gaseous Cr(CO)5(NCMe), name: (acetonitrile)pentacarbonylchromium by B2GP-PLYP-D3(BJ)//ωB97X-D3(BJ) (remark: not checked against measurements; the ion may have a lower form; spin-contaminated) -> adiabatic electron affinity (AEA) with the anion as a loose complex of fragments 0.59 eV
layered hexagonal GaN co-doped with 16.7 cat% Zn and 16.7 cat% Zr, held flat, on a wurtzite-phase (0001) template at -2% epitaxial strain, single quasirandom Ga32Zn8Zr8N48 supercell by DFT (LDA) (remark: not checked against measurements) -> a-axis lattice constant 3.173 Å, cell length c 5.222 Å
bare NiSi(010), in the setting Pnma, whose b is the shortest axis, O atom (bonded to H and Si, and to Si of the surface) of intact adsorbed SiMe3(OH), coverage 0.89 per nm² by r2SCAN ΔSCF on r2SCAN+rVV10 geometries (remark: its lab check passed, but had no case like this; the thin slab distorts; the surface is metastable, as it has a lower form) -> O 1s binding energy (referenced to the Fermi level, calibrated to one measured line) 533.46 eV
hydroxyl-terminated monoclinic HfO2(-111) with 2.3 terminal and 2.3 bridged OH per nm², band of the symmetric C-O stretch of O bonded to C and Hf (mixed with the C-C stretch of C bonded to C and two O; one mode per cell) at the reacting site after the step OH* + CF3COOH → O2CCF3* + H2O, cell covering 1.3 square nanometres by DFT-PBEsol (remark: the product may have lower forms) -> average length of the stretching bonds 1.264 Å
an extra Ag atom in hydrogenated amorphous carbon (a-C:H) with 36% H, Fermi level at mid-gap by r2SCAN+rVV10 on r2SCAN geometries (remark: not checked against measurements; the glass is a bond-switching model; charge or spin leaves the guest in some cells; an electronic state is unsure) -> lowest-energy charge state 0.00 e
MoO2Cl2 on clean tetragonal SrTiO3(001) with an outermost SrO layer, 0.83 intact molecules per nm² by r2SCAN+rVV10 (remark: the real surface's reconstruction is left out) -> shortest bond from adsorbate Cl to surface Sr 2.98 Å, shortest bond from adsorbate O to surface Sr 2.57 Å, shortest bond from adsorbate Mo to surface O 1.78 Å, largest Mo-Cl bond length change upon adsorption 0.248 Å, largest Mo-O bond length change upon adsorption 0.054 Å
bare Ru(0001) surface, band of the symmetric stretch of H bonded to B and Ru (the higher in wavenumber of 2 such; one mode per cell) at the reacting site after the step BH3 → BH2* + H*, cell covering 1.0 square nanometres by DFT-PBEsol (remark: such values missed their lab check in r2SCAN+rVV10; the product may have lower forms) -> harmonic frequency ω 1848 cm-1
interstitial H in amorphous In-Sn oxide (In:Sn = 9:1), charge -1, with H bonded to In at 1.89 Å, In at 2.08 Å, and 2.69 Å from the nearest O by DFT-r2SCAN (remark: a learned potential made the glass; this method's wavenumbers just missed their lab check) -> frequency of the highest harmonic H mode 1313 cm-1, H Bader charge -0.47 e
chlorinated rutile TiO2(110), with 2.6 terminal Cl and 2.6 bridging Cl per nm², O atom (bonded to H and C; donating an H bond to O) of intact adsorbed HCOOH, adsorbed at an areal density of 0.87/nm² by r2SCAN+rVV10 -> r(O-H) 1.02 Å, r(O-C) 1.28 Å, H-to-acceptor separation in the H bond donated to oxygen 1.55 Å, vertical distance above the highest heavy atom of the adsorbate-free surface 0.9 Å
hydrogen interstitial defect in a-In-Ga-O, In/Ga = 1/5, site average by HSE06 + transition-state theory with r2SCAN prefactors (remark: a learned potential made the glass; not checked against measurements; leaves out hops that are too fast for the theory, which lowers the mean) -> log10 proton-transfer rate constant (s⁻¹) at 100 °C, O–H···O → O···H–O, lowest-barrier hop, q = +1 3.4
C2H2 adsorbed on the Si-terminated Mo3Si(110) surface pre-covered by 11.8 N nm⁻², 1.35 nm² of surface per periodic cell by RPBE//rev-vdW-DF2 (remark: the same calculation in rev-vdW-DF2 missed its lab check on clean surfaces; the surface itself rearranges; the layer rearranges into a higher form than its reference, and a lower one may exist; the layer has a lower arrangement that the search missed; may include a further rebuilding of the surface) -> E_ad (negative = bound) -1.39 eV, weakening of adsorption relative to the clean surface (positive if weaker) 0.25 eV
amorphous In-Ga oxide (In:Ga = 1:2), In atom (with a share of the trapped electrons; neighbours O at 2.09, 2.18, 2.19 and 2.33 Å; nearest metal Ga at 2.96 Å; 1.95 Å from the defect) at an O vacancy (charge 0; the missing O was bonded to 3 In and 1 Ga; nearest metals Ga at 1.8 Å, In at 2.0 Å, In at 2.0 Å, In at 2.8 Å and In at 3.6 Å) by LAK on r2SCAN geometries (remark: such values missed their lab check, which had only other elements; a learned potential made the glass) -> ¹¹⁵In quadrupolar coupling constant C_Q 201 MHz, quadrupolar asymmetry parameter η_Q 0.89
NH4⁺-assisted Si–O cleavage by aqueous HF2⁻ in the Si(OSiH3)2(OH)-OH model of SiO2, microsolvated by 3 additional H2O, c(preassociated etchant) = 1 mol/L, associative path by PBE0-D3(BJ)/SMD//B3LYP-D4 (remark: this method missed its lab check; the change with temperature is unreliable) -> base-10 logarithm of the per-bond Eyring rate in s⁻¹ at 80 °C and a pre-associated etchant concentration of 1 mol L⁻¹ 2.7
In-Ga-Zn oxide (amorphous, 3:2:1 metal atomic ratio), O atom (bonded to 2 In and 1 Ga; 3.57 Å from the defect) at an O vacancy holding one H (charge -1; as H on metal; the missing O was bonded to 2 In, 1 Ga and 1 Zn; nearest metals Ga at 1.6 Å, In at 2.1 Å, In at 2.2 Å, Zn at 2.9 Å and Zn at 3.0 Å) by DFT-r2SCAN (remark: not checked against measurements; a learned potential made the glass; it may ionize in a larger cell; metals trap two of the electrons, and in HSE06 such forms are almost never as stable as charge +1; without the cell's charged background, about 0.2 eV higher per unit of positive charge; with the core hole its sign may differ) -> O 1s BE shift (initial state only) vs. mean O BE of the defect-free film -0.49 eV, change in the atom's initial-state O 1s binding energy on introducing the defect 0.14 eV
amorphous SiO2 with an OH coverage of 4.1 nm⁻², etch step (*O)SiF3 + HCl(g) + H2O(g) → *OH + H2O(g) + SiClF3(g) (HCl breaking the last Si-O back bond, with H2O as the proton's relay; once the site has reacted with 2 HF), four-coordinate silicon site, initial bond distances 1.56, 1.57 and 1.57 Å to fluorine and 1.60 Å to oxygen, 1.45 nm² cell by r2SCAN+rVV10 (remark: not checked against measurements; one patch of a glass that a learned potential made; one site of one small amorphous model; the surface is metastable, as it has a lower form) -> overall reaction energy, separated reactants to separated products 0.35 eV, reaction energy from the separated reactants to the adsorbed products, before desorption -0.42 eV, energy to desorb both gaseous products 0.77 eV
HfSiO4 (space group I4_1/amd, no. 141), cobalt on the hafnium site (Co(Hf)), charge -3, spin 1, about C2v symmetry, nucleus: O with 1 Si at 1.60 Å, 1 Hf at 2.00 Å and 1 Co at 2.25 Å, 2.25 Å from the atom with the most spin, mean of 2 alike by r2SCAN on HSE06 geometries (remark: in a test radical the isotropic part was over 25% off the all-electron value) -> Fermi contact hyperfine coupling a_iso of ¹⁷O -10.6 MHz, uniaxial hyperfine constant b of the oxygen-17 nucleus (A∥ = a + 2b) -2.28 MHz